First-principles data

Q: What does DFT (PBE) give for InGaAl2N4 (Pm) (2 + 2 superlattice)?
A: The average distance between Ga and its 4 nearest neighbours is 2.001 Å and the average distance between In and its 4 nearest neighbours is 2.125 Å.

Task: estimate the DFT (PBEsol) result for the mercury aluminum gallium sulfide HgAlGaS$_4$ (P2) (superlattice with 2/2 periodicity).
Answer: average distance between Ga and its 4 nearest neighbours 2.286 Å and average distance between Al and its 4 nearest neighbours 2.265 Å

Task: estimate the DFT (PBE) result for Ga$_4$Sb$_3$As (Cm).
Answer: average distance between Ga and its 4 nearest neighbours 2.643 Å

Task: estimate the DFT (PBE) result for In$_2$AlGaP$_2$As$_2$ (Pm) (superlattice with 3/3 periodicity).
Answer: average distance between Ga and its 4 nearest neighbours 2.487 Å and average distance between Al and its 4 nearest neighbours 2.474 Å

Q: What does DFT (PBEsol) give for the indium aluminum gallium nitride In$_2$AlGaN$_4$ (Pm) (superlattice with 2/2 periodicity)?
A: The average distance between Ga and its 4 nearest neighbours is 1.955 Å and the average distance between Al and its 4 nearest neighbours is 1.917 Å.

Q: What does DFT (PBEsol) give for Ga$_2$Al$_2$As$_3$Sb (C2)?
A: The average distance between Ga and its 4 nearest neighbours is 2.504 Å.

Q: What does r2SCAN meta-GGA give for the indium aluminum gallium antimonide In$_2$AlGaSb$_4$ (Pm) (superlattice with 1/1 periodicity)?
A: The average distance between Ga and its 4 nearest neighbours is 2.705 Å and the average distance between Al and its 4 nearest neighbours is 2.710 Å.

Q: What does DFT (PBEsol) give for AlGaPAs (Pmm2) (superlattice with 3/3 periodicity)?
A: The average distance between Ga and its 4 nearest neighbours is 2.406 Å.

Q: What does r2SCAN meta-GGA give for In$_3$Ga$_3$P$_2$As$_2$Sb$_2$ (Pmm2) (superlattice with 1/1 periodicity)?
A: The average distance between Ga and its 4 nearest neighbours is 2.523 Å.

Task: estimate the DFT (PBEsol) result for BaAl$_2$Ga$_2$ intermetallic (Cmm2) (superlattice with 2/2 periodicity).
Answer: average distance between Ga and its 4 nearest neighbours 2.648 Å

Q: What does DFT (PBE) give for the indium aluminum gallium phosphide In$_2$AlGaP$_4$ (Pm) (superlattice with 1/1 periodicity)?
A: The average distance between Ga and its 4 nearest neighbours is 2.436 Å and the average distance between Al and its 4 nearest neighbours is 2.425 Å.

Q: What does DFT (PBE) give for ScGaAlBP$_4$ (Pm) (superlattice with 1/1 periodicity)?
A: The average distance between Ga and its 4 nearest neighbours is 2.379 Å and the average distance between Sc and its 4 nearest neighbours is 2.573 Å.